First-principles data

formula, system, functional, remark, result
"free-standing HfO2 slab (parent phase: polar orthorhombic Pca21, orientation: (100), cation layers: 6)", "polar axis c, 1×2 cell, bare, doped with 1 Al for Hf and 1 interstitial H per 51 Å² cell, dopants in the middle layers", PBEsol on r2SCAN+rVV10 geometries, not checked against measurements; the doped film is only metastable, energy to incorporate Al from α-Al₂O₃ and H2O while expelling monoclinic HfO2 0.481 eV per Al; absolute change on doping in the vacuum-level difference between the two faces 0.09 eV
"freestanding ZrO2 membrane with (-111) faces and 6 cation layers, derived from the monoclinic P21/c polymorph", "clean surfaces, 2 Al substituting for Zr and 1 O vacancy per 44 Å² cell, dopants in the central layers", one-shot HSE06 on r2SCAN+rVV10 orbitals and geometries, not checked against measurements; the doped film is only metastable, dopant solution energy with corundum Al2O3 and monoclinic ZrO2 as reservoirs 1.435 eV per Al